RPBE//rev-vdW-DF2 gives Ru(EtCp) adsorbed on Al/Ru-terminated RuAl(110) (remark: the same calculation in rev-vdW-DF2 missed its lab check) an energy of formation from Ru(s), CH4(g) and H2(g) of 7.66 eV.
RPBE predicts that interfacial N at coincident Cu(111)/Mo(110) (1 solute per 1.11 nm², 10:8 surface unit cell match, twist angle 5.3°, Mo strain 0.3% and -1.7%) (remark: the same calculation in r2SCAN missed its lab check; an idealized interface, with no sites tried inside the Mo; the conductor would break within itself first) has a Rice-Wang change in work of separation per solute atom, solute on the Cu fracture surface (negative if embrittling) of 1.90 eV.
DFT-HSE06 gives Mo on Al's site in alpha-Al2O3 [R-3c] (charge +2, spin 1/2, about C1 symmetry, nucleus: O with 3 Al at 1.89 to 2.07 Å and 1 Mo at 2.02 Å, 2.02 Å from the atom with the most spin) a spin-up minus spin-down p occupation in the atom's PAW sphere of 0.020 electrons.
r²SCAN-D4/SMD//B3LYP-D4 with no outer waters gives the aqueous equilibrium [Pb(H2O)6]²⁺ + Br⁻ ⇌ [PbBr(H2O)4]⁺ + 2 H2O (remark: the same calculation in ωB97M-V/SMD missed its lab check; the method's mean absolute error on like measurements is 10.1 log units) a log₁₀ K_bind (25 °C) of 7.9.
r²SCAN ΔSCF on r²SCAN+rVV10 geometries predicts that a surface Hf atom (bonded to 6 O, and to Cl of the adsorbate; 1.6 Å below the adsorbate-free surface's top heavy atom; one of 2 alike) beside intact adsorbed NbCl5 on hydroxylated monoclinic HfO2(-111), with 2.3 terminal OH and 2.3 bridging OH per nm² (coverage 0.76 per nm²) (remark: its lab check passed, but had no case like this; a bond of the surface opens; less sure for a transition metal in a compound) has an EB(Hf 4f7/2) − EB(substrate Hf 4f7/2) of 0.19 eV, a Hf 4f7/2 XPS shift due to initial-state effects, measured from the substrate's own peak of 0.21 eV and a final-state term of ΔEB(Hf 4f7/2) relative to the substrate peak of -0.02 eV.
PBEsol with a finer k-mesh on r²SCAN+rVV10 geometries gives a shorted capacitor of polar (Pca21) Hf0.5Zr0.5O2 (111) between Pt(111) electrodes (6 cation planes thick, ordered alloy, fcc Pt strained to fit the film, abrupt single-domain model, polarization counted from cubic fluorite, with 1 O removed for each outermost cation at its top interface) (remark: not checked against measurements; an electrode reconstructed) a ΔE (Pup state minus P_down state) of 0.70 J m-2.
ωB97M-V//ωB97X-D3(BJ) predicts that the gas-phase channel SnCl3(NiPr2)⁺ → SnCl3 + NiPr2⁺ (rearranged structure) (remark: not checked against measurements; the ion is at best metastable) has a 0 K dissociation energy of -0.82 eV.
r²SCAN molecular dynamics predicts that one impact of a neutral 25 eV Ar atom on H-saturated Si(111) (one H per top Si) after 7.8 nm⁻² of exchange, Br replacing H (incident along the surface normal, aim point 0.1 Å from the topmost Si, trajectory 0.10 Å from Br (2.2 Å above the top) and 0.10 Å from a top Si, T = 0 K) (remark: not checked against measurements; one trajectory, not a mean) has a number of the slab's original bonds that stay broken between surviving atoms after relaxing of 4 and a count of newly formed bonds among the remaining slab atoms after relaxation of 9.
optB88-vdW//rev-vdW-DF2 gives the reaction SiH3N(CH3)2* → N(CH3)2* + SiH3* on Si-terminated IrSi(011) (axes b < a < c) precovered with 7.6 Si per nm² (lateral cell area: 1.57 nm²) (remark: the same calculation in rev-vdW-DF2 missed its lab check on clean surfaces' barriers) a forward activation barrier from the adsorbed reactant of 0.39 eV and an energy of the activated complex relative to the reactant in the gas phase of -0.63 eV.
DD-r²SCAN predicts that a defect pair of substitutional F on the Te site and a Cd monovacancy (F_{Te}–V_{Cd}) in zincblende cadmium(II) telluride (most stable geometry for each charge state) (remark: not checked against measurements) has a defect relaxation volume in charge state +1 at EF = E_VBM of -5.5 Å^3, a relaxation volume of the defect with charge +1, electron chemical potential at the CBM of 7.8 Å^3, a biaxial strain coefficient of the defect formation energy ((001) plane, tensile positive), lowest value over all orientations, charge state +1, Fermi energy at the valence-band edge of -29 meV/%, a (dE_f/dε_∥)_max over orientations, (001) biaxial strain, tension positive, q = +1, EF = E_VBM of 87 meV/%, a minimum ∂E_form/∂ε over orientations, uniaxial tension along [110] with lateral relaxation, charge state +1, Fermi level at Ev of -19 meV/% and a max. dE_f/dε over orientations (uniaxial stress ∥ [110], tensile ε > 0, q = +1, EF = E_VBM) of 83 meV/%.
HSE06 on r²SCAN geometries gives an O atom (bonded to 3 Ga; 3.62 Å from the defect) at interstitial H (charge +1; as a hydroxyl; nearest metals Ga at 2.3 Å, In at 2.4 Å, Ga at 2.5 Å, In at 2.7 Å and Ga at 2.8 Å) in amorphous oxide of In and Ga in the atomic ratio 1:5 (remark: such values missed their lab check; a learned potential made the glass; the sign means little, as η is near 1) a C_Q (e²qQ/h) of ¹⁷O of 5.25 MHz.
HSE06 on r²SCAN geometries predicts that an H on metal at an O vacancy holding one H (charge -1; with two electrons trapped on metals) in amorphous InGaZnO4 (cooled at 270 K/ps) (remark: such values missed their lab check, which had only other elements; a learned potential made the glass; most sites may ionize in a larger cell; some sites aren't minima in HSE06; some sites include a lasting rearrangement of the glass; most sites are probably less stable than at charge +1) has a mean absolute value of C_Q(H-2) over the 3 sites bonded to 2 Zn of 0.070 MHz.
DFT-PBEsol predicts that TiO2 in the rutile structure with Gd on 1 of the Ti sites and H on 1 of the interstitial sites in 16 formula units (stress-free P1 phase, most stable arrangement tested, ideal rutile frame with a ≤ b, single-domain state at fixed strain and 0 K) (remark: the same calculation in r2SCAN+rVV10 missed its lab check; the rutile cell can't hold a distortion that may lower it; seems to include a switch that may be irreversible; the cell is polar, so this may be a frozen ferroelectric's response; undoped rutile TiO2 comes out much too soft) has a c-axis large-signal dielectric constant κ for a ±1 MV/cm field swing of 323, a field-induced polarization at 1 MV/cm along c (stiffer field polarity) of 16.35 μC cm⁻², a dielectric energy density at 1 MV/cm along the stiffer of the ±c directions of 7.19 J/cm³, a field-induced polarization at 1 MV/cm along c (softer field polarity) of 40.60 μC cm⁻² and a U_stored (E = 1 MV/cm, E ∥ c, softer polarity) of 15.67 J/cm³.
DFT (LDA) gives a bilayer of GaSe-type GaInS2 (S-Ga-In-S from the bottom) on HfSe2 in AbC BccB stacking (sites lettered from the bottom, anions in capitals, strained to a common lattice) (remark: not checked against measurements) an E_VBM − E_vac (top side) of -5.933 eV and an energy of the conduction band bottom with the top-side vacuum level set to zero of -5.678 eV.
ωB97M-V//ωB97X-D3(BJ) predicts that the reactant complex of the gas-phase oxidative addition Rh(C2H4)(acac) + CH3OH → RhH(C2H4)(CH3O)(acac) (singlet; acac: acetylacetonate) (remark: not checked against measurements) has a relative enthalpy ΔH at 298 K (isolated reactants taken as zero) of -102.5 kJ/mol.
DFT-r2SCAN predicts that Cu at an interstitial site (Cu_{i}) in dizinc stannate (Zn2SnO4) [P4_122, No. 91] has a copper Bader net charge at a total defect charge of +3 of 1.24 e, a copper Bader net charge at a total defect charge of +2 of 1.16 e and a copper Bader net charge at a total defect charge of +1 of 0.67 e.
LDA on r²SCAN+rVV10 geometries gives a shorted capacitor of wurtzite Zn0.67Mg0.33O (0001) between Au(111) electrodes (8 cation planes thick, ordered alloy with zigzag chains of the rarer cation, fcc Au strained to fit the film, abrupt single-domain model) (remark: not checked against measurements; an electrode reconstructed; a band edge may be pinned at the Fermi level) an Ez in the film (+z along the out-of-plane polarization) of -2.8 MV/cm.
DFT-HSE06 gives substitutional Au on the Sn site (Au_{Sn}) in rutile tin(IV) oxide (defect charge 0, spin quantum number 1/2, local symmetry approx. C2h) a total gold spin population of 0.42 electrons, a total oxygen spin population of 0.57 electrons and a total tin spin population of 0.01 electrons.
DD-PBE0 on HSE06 geometries predicts that a defect pair of substitutional Cl on the O site and substitutional Ga on the Zr site (Cl_{O}–Ga_{Zr}) in m-zirconium(IV) oxide (charge -1, spin 1/2, on the O site with 3 Zr at a mean 2.09 Å, about C1 symmetry, nucleus: O with 4 Zr at 2.12 to 2.30 Å, 2.12 Å from the atom with the most spin) (remark: this charge is never the stable one) has an isotropic hyperfine parameter a for ¹⁷O of 1.19 MHz, an anisotropic ¹⁷O hyperfine coupling constant b (A∥ = a + 2b) of -6.51 MHz and an atomic spin population (Voronoi partitioning) of 0.073 electrons.
DFT-PBEsol predicts that Co2PdTa4Se12 [C2/m, No. 12] (r2SCAN cell and atomic positions, with c > a > b) (remark: without dispersion, so weakly bound layers or chains may lie too far apart; its Fermi surface is small, so slight doping could change this greatly) has a Fermi velocity averaged over the Fermi surface of 4.66 ×10⁵ m/s.
DFT-PBEsol predicts that a single Rh adatom on Au(100) (remark: the same calculation in r2SCAN+rVV10 missed its lab check on metal adatoms; the adatom is metastable, as it's lower once it enters or rearranges the surface; functionals disagree on its spin) has an Ead, free-atom reference (negative for exothermic adsorption) of -4.697 eV.
PBE0-D3(BJ)/SMD//B3LYP-D4 predicts that aqueous-phase Sn–O bond cleavage of Sn(OH)3–OGa(OH)2(H2O) by the HF2⁻ anion (IGZO/ITO-type cluster model of an oxide of In, Ga, Zn or Sn) (microsolvated by 3 extra waters, 1 mol/L etchant, metal binds the entering ligand first) (remark: this method missed its lab check; includes the metal's uptake of water; the metal may hold too few waters; forms with a further bridge, which can be much lower, were left out) has a G(TS1) − G(separated reactants) for Sn–F bond formation with H transfer at 25 °C of -22.2 kJ/mol and a Gibbs free energy change ΔG on going from the separated reactants to the second TS (Sn–O scission) at 25 °C of -44.2 kJ/mol.
r²SCAN ΔSCF on r²SCAN+rVV10 geometries gives a C atom (bonded to 2 H and C, and to 2 Co of the surface) of intact adsorbed AlEt3 on uncovered (0001) face of cobalt (adsorbed at a surface density of 1.19 × 10¹⁴ per cm²) (remark: its lab check passed, but had no case like this; partly dissociated, with a bond stretched by over 18%; at best metastable, as a reacted form is lower) a binding energy of the C 1s photoemission line (zero at the Fermi level, calibrated using one measured line) of 284.11 eV.
HSE06 on r²SCAN geometries gives an O atom (of a hydroxyl; neighbours In at 2.21 Å (which has 5 O), In at 2.30 Å (5 O), In at 2.37 Å (6 O); H at 0.988 Å; 0.99 Å from the defect) at interstitial H (charge -1; as a hydroxyl; nearest metals In at 2.3 Å, In at 2.6 Å, In at 2.7 Å, In at 2.9 Å and In at 3.0 Å) in am-In2O3 (remark: such values missed their lab check; a learned potential made the glass; metals trap two of the electrons, and in HSE06 such forms are almost never as stable as charge +1; includes a lasting rearrangement of the glass) a C_Q (e²qQ/h) of ¹⁷O of -6.09 MHz and an asymmetry ηQ of the quadrupole coupling tensor of 0.41.
transition-state theory on PBEsol with r²SCAN+rVV10's prefactor gives a single W adatom on the Cu(100) surface whose outermost layer is one-quarter Pd (remark: not checked against measurements; functionals disagree on its spin; the added element's arrangement is assumed; the prefactor is assumed, and may be tenfold off) a rate per path of the adatom exchange mechanism with a surface-layer atom at 25 °C of 3.3e+06 s⁻¹, a rate per path of the adatom exchange mechanism with a surface-layer atom at 100 °C of 5.1e+07 s⁻¹, a rate per path of the adatom exchange mechanism with a surface-layer atom at 250 °C of 1.2e+09 s⁻¹ and a rate per path of the adatom exchange mechanism with a surface-layer atom at 400 °C of 6.8e+09 s⁻¹.
r²SCAN+rVV10 predicts that one Kr atom in amorphous LaAlO3 (at one cell's bottleneck, in a ring of 1 Al, 4 La and 5 O atoms, centred 1.32 Å from the nearest atom of the undisturbed glass, closest contact Kr to O 2.73 Å) (remark: not checked against measurements; a learned potential made the glass; bonds of the glass change; a lower path may be missing; counted from a lower form of the glass) has a migration barrier from the lowest-energy site to the highest saddle point on the most favorable path through the glass of 3.93 eV.
DFT-HSE06 predicts that N on O's site near the interface of amorphous Al2O3 on amorphous In3GaZn2O8 (2.4 Å into the amorphous In3GaZn2O8 from interface 1, at a site bonded to 2 Ga + 1 Zn) (remark: one site in one model; a metastable level; the glass itself may hold the carrier; includes a wider rearrangement of the stack; not converged with the cell's size; this method missed its lab check) has a +3/+2 CTL referenced to the VBM of amorphous Al2O3 of 1.59 eV, an energy from the +3/+2 transition level up to the amorphous Al2O3 CBM of 3.85 eV, a +2/+1 CTL referenced to the VBM of amorphous In3GaZn2O8 of 2.10 eV, an energy from the +2/+1 transition level up to the amorphous In3GaZn2O8 CBM of 0.17 eV, a +2/+1 CTL referenced to the VBM of amorphous Al2O3 of 1.94 eV and an energy from the +2/+1 transition level up to the amorphous Al2O3 CBM of 3.50 eV.
DFT-HSE06 gives Ir at an interstitial site (Ir_{i}) in beta-trisilicon tetranitride (charge +1, spin 1, about S6 symmetry, nucleus: Si with 4 N at 1.72 to 1.76 Å, 3.47 Å from the atom with the most spin, mean of 6 alike) (remark: the isotropic part lacks core polarization) a ²⁹Si Fermi contact term of 1.83 MHz and an A_dip(²⁹Si) (A∥ = A_iso + 2A_dip) of -0.30 MHz.
DFT-r2SCAN gives an O atom (neighbours Ga at 1.90 Å (which has 4 O), Ga at 1.94 Å (5 O), Ga at 2.06 Å (5 O), Ga at 2.13 Å (5 O); 3.66 Å from the defect) at interstitial H (charge -1; as H on metal; nearest metals Ga at 1.6 Å, Ga at 1.6 Å, Ga at 2.5 Å, Ga at 3.1 Å and Ga at 3.3 Å) in a-In–Ga–Zn–O with cation ratio In:Ga:Zn = 1:4:1 (remark: not checked against measurements; a learned potential made the glass; usually not the lowest form at this charge; includes a lasting rearrangement of the glass; without the cell's charged background, about 0.2 eV higher per unit of positive charge; with the core hole its sign may differ) an initial-state contribution to the O 1s binding energy shift from the average over O atoms in the defect-free film of 0.48 eV and a change in the atom's initial-state O 1s binding energy on introducing the defect of 0.49 eV.
DFT-HSE06 predicts that substitutional Sn on the Bi site (Sn_{Bi}) in rhombohedral dibismuth tritelluride (remark: spin-orbit coupling matters here, and is left out; may be too deep; this method missed its lab check) has a (-1/0) charge transition level above the VBM of 0.21 eV and a (-1/0) charge transition level below the CBM of 0.65 eV.
DFT-PBEsol predicts that Pca2₁ HfO2 with 12.5% Al on cation sites, compensated by vacancies on 3.12% of O sites (uniform switching with polar-spacer interchange, (111) film, ε_biax = -2%, one quasirandom Hf28Al4O62 cell) (remark: the same calculation in r2SCAN+rVV10 missed its lab check; a more distorted form of the stress-free polar phase is lower; probably an upper bound; real films switch at far lower fields) has an Ec (intrinsic, max. path slope, forward) of 5.5 MV/cm and a backward-switching intrinsic Ec, from the steepest gradient of the energy–polarization path of 8.6 MV/cm.
PBEsol on HSE06 geometries predicts that the model's 51 O atoms bonded to three Al in the amorphous Al2O3 in a stack of amorphous Al2O3 on amorphous InGaZn4O7 (remark: atoms' shifts narrowly missed their lab check; one small model of the interface) has a mean initial-state O 1s binding energy shift relative to the average in the amorphous Al2O3 interior of 0.07 eV, a lowest initial-state contribution to the oxygen 1s chemical shift from the mean peak position inside the amorphous Al2O3 of -1.02 eV and a maximum initial-state O 1s XPS chemical shift, measured from the mean peak position inside the amorphous Al2O3 of 1.08 eV.